First-principles data

At the EV93 level, cubic Ir1 Nb1 Pb1 in F4̄3m (remark: doubtful) shows a directionally averaged hole effective mass (harmonic mean) of 0.383 m_e. At the PBEsol level, RbPbTlBr6 in P312 (remark: doubtful) shows a directionally averaged hole effective mass (harmonic mean) of 3.826 m_e. At the HSE06 level, monoclinic Li2 S4 Sb1 Sc1 in P2/m shows a directionally averaged hole effective mass (harmonic mean) of 0.306 m_e. According to PBEsol, orthorhombic Cu1 In4 Li1 P2 S4 in Pmn2₁ (remark: doubtful: the gap is so narrow that the bands may be inverted) has a directionally averaged hole effective mass (harmonic mean) of 0.246 m_e. According to r²SCAN, orthorhombic Hf2 N4 Sn1 in Cmcm has a directionally averaged hole effective mass (harmonic mean) of 0.466 m_e. According to PBEsol, rhombohedral Bi3 Cs4 Na4 Sb1 Tl4 in R3m (remark: doubtful: the gap is so narrow that the bands may be inverted) has a directionally averaged hole effective mass (harmonic mean) of 0.341 m_e. At the r2SCAN+D3(BJ) level, monoclinic Mo1 S1 Se3 W1 in P2₁/m shows a directionally averaged hole effective mass (harmonic mean) of 0.854 m_e. At the v2-sregTM level, monoclinic As2 Br1 Cl1 Sr4 in P2/m shows a directionally averaged hole effective mass (harmonic mean) of 0.698 m_e. At the PBEsol level, triclinic ordered Hf₀.₂₅Zr₀.₇₅Se₂ in P1 shows a directionally averaged hole effective mass (harmonic mean) of 0.261 m_e and an energy relative to the composition-weighted average of ZrSe₂ and HfSe₂ in their Pca21 forms of -0.058 meV atom⁻¹. According to TASK, monoclinic ordered WSe₀.₅Te₁.₅ in P2/m has a directionally averaged hole effective mass (harmonic mean) of 1.262 m_e. According to HLE17, monoclinic Cd2 F8 Si1 in C2/m (remark: doubtful) has a directionally averaged hole effective mass (harmonic mean) of 3.338 m_e. At the r²SCAN level, tetragonal Bi1 Ga1 Hf1 Pt2 Zr1 in I4̄ shows a directionally averaged hole effective mass (harmonic mean) of 0.391 m_e and an energy relative to the composition-weighted average of Zr₂Pt₂GaBi and Hf₂Pt₂GaBi in their I4̄2d forms of -0.281 meV atom⁻¹. According to r²SCAN, orthorhombic Al2 As3 In3 P2 in Imm2 has a directionally averaged hole effective mass (harmonic mean) of 0.205 m_e.